Computed values

## cyclo[C(CHCH3)CHCHCHCH]* + * → cyclo[C(CHCH2)CHCHCHCH]* + H* over Ru(10-11)
rev-vdW-DF2 results
remark: this method missed its lab check
intrinsic activation energy of the surface step, from the adsorbed reactant: 0.32 eV
transition-state level on the energy profile, with the gas-phase reactant as zero: -3.66 eV

## scission of surface-bound SiClCH3 into surface-bound CH3 and SiCl on Mo(110)
r2SCAN+rVV10//rev-vdW-DF2 results
remark: the same calculation in rev-vdW-DF2 missed its lab check
intrinsic activation energy of the surface step, from the adsorbed reactant: 0.33 eV